Simulation summary

InIrMg3 (P2_1/m) / r2SCAN / shortest Mg–Mg distance 2.68 Å / Mg–Ir nearest-neighbor distance 2.78 Å / Ir–In nearest-neighbor distance 2.86 Å
ScTi2Ir9 (P4/mmm) / r2SCAN / calculated electronic band gap Eg with SOC included 0.00 eV
Tutton salt Rb2Co(SeO4)2·6H2O / r2SCAN+U / B0 26 GPa
Rb2S7Sb4 (P2_1/c), Sb-121 Moessbauer spectrometry / r2SCAN+rVV10 / average isomer shift relative to InSb -3.96 mm/s
Mg2ZrSn (P4/mmm) / r2SCAN / formation energy -0.3 eV/atom
Ag2O3Ti (C2/c) / GW (G0W0@r2SCAN) / calculated Eg 2.6 eV
Ba2In2Pt (C2/m) / r2SCAN / unscreened plasma energy of the conduction electrons 2.93 eV / minimum unscreened ħω_p over polarizations 1.73 eV / lowest-energy plasmon 9.69 eV / negative of the ratio of the real to the imaginary part of the permittivity at 633 nm 0.14 / solar absorptance of an opaque sample 47 % / daylight transmission at 10 nm thickness 40 %
FeCo4 (I4/m) / r2SCAN / shear modulus G 110 GPa / E-modulus 279 GPa / Poisson coefficient 0.27 / mass density 8.70 g/cc / bulk modulus under hydrostatic loading 202 GPa / universal anisotropic index 0.98
CuGaSc4 (Cm) / r2SCAN / average Bader volume of Sc 16.8 Å^3 / average Bader volume of Cu 27.5 Å^3 / average Bader volume of Ga 29.8 Å^3
SnTe3Tl4 (I4/mcm) / r2SCAN+rVV10 / electron density-of-states effective mass 0.12 m_0 / CB effective density of states at 300 K 1e+18 cm⁻³ / splitting between the lowest and second-lowest conduction bands 0.46 eV / mh 0.24 m_0 / DOS effective mass m*_DOS (holes) 0.23 m_0 / Nv at 300 K 2.8e+18 cm⁻³
C12H13NO3 (P2_1) / r2SCAN+rVV10 / number of 2p electrons per carbon atom in filled states 2.7 / occupied C 2p band center relative to the valence band maximum -4.47 eV / number of 1s electrons per hydrogen atom in filled states 0.7 / occupied H 1s band center relative to the valence band maximum -5.12 eV / number of 2p electrons per oxygen atom in filled states 4.6 / occupied O 2p band center relative to the valence band maximum -3.12 eV
Ga4Mn2Ti (I4/mmm) / r2SCAN / unscreened plasma energy of the conduction electrons 3.63 eV / minimum unscreened ħω_p over polarizations 3.38 eV / lowest-energy plasmon 16.07 eV / solar absorptance of an opaque sample 47 % / daylight transmission at 10 nm thickness 23 % / width of the energy range where the principal components of Re ε differ in sign 0.00 eV
Ba2SSb2Sr2 (I4/mmm) / r2SCAN+rVV10 / stiffness matrix element C11 87.4 GPa / stiffness matrix element C12 7.8 GPa / stiffness matrix element C13 12.5 GPa / stiffness matrix element C33 80.9 GPa / stiffness matrix element C44 13.4 GPa / stiffness matrix element C66 17.4 GPa
Al2GeY (P4/mmm) / r2SCAN / Vzz(Y) 2.01 ×10²¹ V/m² / quadrupole asymmetry parameter for yttrium 0.00 / Vzz(Al) -1.76 ×10²¹ V/m² / quadrupole asymmetry parameter for aluminum 0.76 / size of the Al NMR quadrupolar coupling CQ 6.25 MHz / position of the highest-frequency peak in the aluminum NQR spectrum 1.72 MHz
ordered IrSn0.5Ge0.5 (Pmmn) / r2SCAN / shear modulus G 64.8 GPa / E-modulus 174 GPa / Poisson coefficient 0.34 / mass density 13.6 g/cc / bulk modulus under hydrostatic loading 181 GPa / universal anisotropic index 1.6
Au2GePdSr (Imm2) / r2SCAN / ħω_p 4.97 eV / square root of the mean-square Fermi velocity 7.11 ×10⁵ m/s / ρ0λ product 14.8 ×10⁻¹⁶ Ω m² / ωp,min 4.57 eV / Drude plasma energy (maximum over directions) 5.21 eV / resistivity scaling figure of merit ρλ for the best axis 13.6 ×10⁻¹⁶ Ω m²